First-principles data

## orthorhombic vanadium molybdenum carbide V3MoC4 (Imma)
HISS results
density of states within about 0.4 eV of the Fermi energy: 0.411 states/eV per atom

## monoclinic C32H16O6 (P21/c), P = 1 GPa
HSE06+D3(BJ) results
calculated band gap: 1.52 eV

## cubic Ag-Zn compound Ag3Zn (Fm-3m), cell parameters taken from Li3Zn
GGA-PBEsol results
density of states within about 0.2 eV of the Fermi energy: 0.274 states/eV per atom
Fermi velocity averaged over the Fermi surface: 13.60 10⁵ m/s
elastic tensor component C11: 117.3 GPa
elastic tensor component C12: 123.1 GPa
elastic tensor component C44: 56.15 GPa

## CrMoS4Cl (P4/nmm)
r2SCAN+rVV10 results
mean atomic volume: 24.3 Å³/atom